r2SCAN+rVV10 on r2SCAN geometries gives an added Ti atom in a-Si3N4 (q = +1, mean over supercells) (remark: not checked against measurements; a learned potential made the glass; the guest binds to a flaw of the glass in some cells; a lower path may be missing) a diffusion barrier for 10 Å of travel starting at the global-minimum site of 4.02 eV. r2SCAN+rVV10 on r2SCAN geometries gives Y_i in a-SiBCN:H (8% H) (q = +1, mean over supercells) (remark: not checked against measurements; the glass is a bond-switching model; the guest binds to a flaw of the glass in some cells; may be too low, as a lower state was found; a lower path may be missing) a diffusion barrier for 10 Å of travel starting at the global-minimum site of 4.03 eV.